a mean-field microkinetic model on RPBE//rev-vdW-DF2 (worse than guessing on published processes) predicts that Rh(111) surface under thermal ALD of Rh with [RhCl(PF3)2]2 and (CH3)3CNH2 supplied in turn (doses: 10 Pa for 2 s then 100 Pa for 10 s, with 5 s purges) (remark: this model missed its lab check; unlimited, CVD-like growth from an endless supply of gas) has a net Rh gain per ALD cycle at a substrate temperature of 300 °C of 0.73 atoms/nm² and a net Rh gain per ALD cycle at a substrate temperature of 400 °C of 10 atoms/nm².